First-principles data

According to DFT-r2SCAN, Sn₂Co₂Ba (No. 15) has a DOS at the Fermi level of 0.45 per eV per atom.